crystal; system; functional; remark; fraction of the conduction band edge state on vanadium [%]; conduction-band-edge spin splitting ΔEc (minority − majority) [eV]
hexagonal ZnO (P63mc) with V substituting for 2.78% of the Zn atoms (1.2×10²¹ cm⁻³); periodic neutral impurities, r2SCAN lattice of the undoped host, spin-orbit coupling neglected; TASK on r2SCAN geometries; not checked against measurements; 0.8; 0.036